Fe2CoGe [F-43m], Cu substituting for Co, 12.5% Cu | OFR2 | density of states N(E) averaged over approximately EF ± 0.4 eV 0.505 states/eV per atom | electron spin polarization in an energy window around EF 1.76 % | total magnetization of the cell 41.87 μ_B | largest single-site spin moment (m_max) 2.677 μ_B
La2PdPtPAsO2 [Pmm2, orthorhombic] | r2SCAN | density of states N(E) averaged over approximately EF ± 0.4 eV 0.374 states/eV per atom | excess enthalpy over a mechanical mixture of P4mm La2Pd2PAsO2 and P4mm La2Pt2PAsO2 -10.89 meV atom⁻¹
Ta2V3W [R-3m, rhombohedral] | HSE06 | density of states N(E) averaged over approximately EF ± 0.4 eV 0.422 states/eV per atom
HfNbTi3C5 [I4mm, tetragonal], yttrium substitutional on hafnium (Y(Hf)), 1/5 substitution | r2SCAN | density of states N(E) averaged over approximately EF ± 0.4 eV 0.197 states/eV per atom
Sc2CoSiGe [C2/m] | rMS-RPBEl | density of states N(E) averaged over approximately EF ± 0.4 eV 0.613 states/eV per atom
SrPd3Au2 [P6/mmm, hexagonal] | HSE06 | density of states N(E) averaged over approximately EF ± 0.4 eV 0.331 states/eV per atom
HfZr5N3 [Cmmm, orthorhombic], neutral zirconium vacancy (V(Zr)) (site 4 of 4), supercell of 36 atoms | r2SCAN | density of states N(E) averaged over approximately EF ± 0.4 eV 0.537 states/eV per atom
Zr2CuGe4 [Cmcm], Si substituting for Ge (site 3 of 4), 6.25% Si | r2SCAN+rVV10 | density of states N(E) averaged over approximately EF ± 0.4 eV 0.300 states/eV per atom